Calculated properties

formula; space group; method; result; observed
(213̄1)-oriented Al₃Ni₄Si surface; R3, rhombohedral; RPBE; adsorption energy of Cl by RPBE -1.152 eV; -
AlPO₄ (aluminum orthophosphate); P2₁, monoclinic; HSE06 hybrid DFT; calculated band gap 7.34 eV; AlPO4 (phase not stated): optical gap = 8.1 eV
Mg4Te3S; P-43m; HSE06 with spin-orbit coupling where it matters, averaged at 300 K, over all directions; mean hole mass in HSE06 1.03 mₑ; -
CrVO4-type indium(III) phosphate; Cmcm, orthorhombic; r2SCAN meta-GGA; net moment 0.00 μB/atom; -